Computed values

* C dangling bond (backed by three Si, a C adatom over a second-layer C) with N in place of the C near the interface of SiO2 on the polar faces of 4H-SiC, 0.4 Å into the amorphous SiO2 from interface 1, the Si face, (0001), of 4H-SiC against SiO2: TASK (remark: one site in one model; shallow levels aren't counted; includes a wider rearrangement of the stack) stable charge state at the VBM of 4H-SiC 2 e, stable charge state at the CBM of 4H-SiC -1 e